Simulation summary

r²SCAN gives Rh3PtIn4 (space group I4/mmm) a g(EF) of 0.45 per eV per atom. r²SCAN gives monoclinic Ca2Ag4F9 (space group C2/c) a g(EF) of 0.37 per eV per atom.